Simulation summary

Compound & Symmetry & Theory & Remark & Result \\
\hline
CsRbMg$_{2}$Cl$_{6}$ & Fm$\bar{3}$m, No. 225 & AK13 & - & mean electron effective mass 0.48 m_e \\
Ru$_{3}$CuSi$_{2}$ & P4/mmm, No. 123 & DFT (PBEsol) & without LO-TO splitting & highest zone-center phonon frequency 388 cm-1 \\